Computed values

| crystal | case | functional | Seebeck coefficient (1e+18 cm⁻³ doping, 900 K) [uV/K] | Seebeck coefficient (1e+19 cm⁻³ doping, 900 K) [uV/K] | Seebeck coefficient (1e+20 cm⁻³ doping, 900 K) [uV/K] | Seebeck coefficient (1e+21 cm⁻³ doping, 900 K) [uV/K] |
|---|---|---|---|---|---|---|
| spinel Y$_{2}$ZnS$_{4}$ | holes | HSE06 + spin-orbit coupling | 724 | 526 | 331 | 152 |